First-principles data

Q: What does r2SCAN give for a neutral V vacancy (next to 8 V) in V3Ru (Fm-3m) (32-atom cell, Ru-rich)?
A: The formation energy is 1.98 eV.

Task: estimate the HSE12s+SOC result for a (110)-oriented Al2CuPt3 surface (P4/mmm, tetragonal) (slab thickness = 4.0 Å).
Answer: electron work function 4.78 eV